DFT-HSE06 gives the Be_{Al}-Ge_{Al} associate in 2H-AlN (charge +1, spin 1/2, about C1 symmetry, nucleus: Al with 4 N at 1.86 to 1.90 Å, 1.89 Å from the atom with the most spin) (remark: the isotropic part lacks core polarization) a ²⁷Al principal hyperfine constant Aii (smallest in magnitude) of -25.3 MHz, an intermediate-magnitude principal value of the ²⁷Al hyperfine tensor of -28.1 MHz and a principal ²⁷Al hyperfine coupling of largest magnitude of -28.9 MHz.
rev-vdW-DF2 gives the reaction Co(CH₂CHCH₂)(CO)₃* → Co(CH₂CHCH₂)(CO)₂* + CO* on the Co/Si termination of CoSi(100) precovered by N(CH₃)₂ at 2.6 per nm² (A = 1.56 nm²) a breaking Co-C bond distance at the TS of 2.04 Å, an abs(ν_imag) at the TS, rigid slab of 148 1/cm, a Bader charge on the adsorbate in the transition state (net) of -0.87 e and a ZPVE correction to the forward barrier height of -0.03 eV.
DFT-HSE06 gives an Ir_{Zn} center in wurtzite ZnO in P6₃mc, no. 186 (charge 0, spin 3/2, about C3v symmetry, nucleus: O with 4 Zn at 1.96 to 1.98 Å, 4.94 Å from the atom with the most spin, mean of 3 alike) an isotropic hyperfine interaction with the oxygen-17 nucleus of -0.95 MHz, a ¹⁷O anisotropic HFCC A_aniso (A∥ = A_iso + 2A_aniso) of -0.17 MHz, a ¹⁷O quadrupolar coupling constant CQ of 0.34 MHz, an EFG asymmetry parameter η of 0.02, an atomic spin population (Voronoi partitioning) of 0.002 electrons and a spin-up minus spin-down p occupation in the atom's PAW sphere of 0.001 electrons.
ωB97M-V//ωB97X-D3(BJ) gives the reactant complex of the gas-phase ligand exchange Rh(acac)(cod) + AlCl3 → Rh(cod)Cl + Al(acac)Cl2 (singlet; acac: acetylacetonate, cod: 1,5-cyclooctadiene) (remark: not checked against measurements) an enthalpy relative to the separated reactants at 298 K of -153.7 kJ/mol.
LAK on r2SCAN geometries predicts that an O atom (bonded to 4 In; 2.87 Å from the defect) at an O vacancy (charge 0; the missing O was bonded to 4 In; nearest metals In at 1.6 Å, In at 2.2 Å, In at 2.2 Å, In at 2.6 Å and In at 3.6 Å) in amorphous InGaO_x (In/Ga = 2/1) (remark: such values missed their lab check; a learned potential made the glass) has a ¹⁷O QCC (C_Q) of 2.63 MHz.
DFT-HSE06 predicts that Pd on Zr's site in HfZrO4 in Cmmm (with the pure elements as reservoirs) (remark: a hybrid suits this metal reservoir poorly; not checked against measurements) has a defect formation energy of the -4 charge state for EF at the valence band edge of 24.00 eV.
HSE06 ΔSCF on r2SCAN+rVV10 geometries predicts that a Cl atom (in BCl2; bonded to B; one of 2 alike) of reacted BCl3 (split into CH3BCl2 (with CH3 from the slab, with no bond to the surface) and Cl (on Si)) on amorphous SiO₂ bearing 2.1 trimethylsiloxy (OSiMe3) groups and 2.1 OH per nm² (at a coverage of 0.69/nm²) (remark: its lab check passed, but had no case like this; one small patch, and a learned potential made the glass; the surface is metastable, as it has a lower form; other products may be lower) has a Cl 2p3/2 BE (vs. E_vac of the adsorbate-free surface, one-point calibration to experiment) of 205.08 eV.
HSE06 on r2SCAN geometries gives Ge (Fd-3m) with Be on 3.12% of the Ge sites (1.4×10²¹ cm⁻³) (periodic array of neutral dopants, at the undoped r2SCAN lattice, no spin-orbit coupling, conduction band edge taken at L) (remark: not checked against measurements) a root-mean-square matrix element for hole scattering by dopants, multiplied by the cell volume, at wavevector transfer 0.78 Å⁻¹ and 0.40 eV from the band edge of 88 eV Å³.